Calculations on Si5C (P3m1) (at 2 GPa) with r²SCAN (remark: without LO-TO splitting) yield a highest-frequency Γ mode without LO–TO splitting of 745 cm^-1.
Calculations on BaTiV2O8 (P-3m1) with GGA-PBEsol (remark: without LO-TO splitting) yield a highest-frequency Γ mode without LO–TO splitting of 972 cm^-1.
Calculations on tetragonal HfPdNi2Ge2 (P4mm, no. 99) with PET-OMat-S (machine-learned potential) (remark: without LO-TO splitting) yield a highest-frequency Γ mode without LO–TO splitting of 264 cm^-1.
Calculations on NaRbTeSe (P3m1) with GGA-PBEsol (remark: without LO-TO splitting) yield a highest-frequency Γ mode without LO–TO splitting of 143 cm^-1.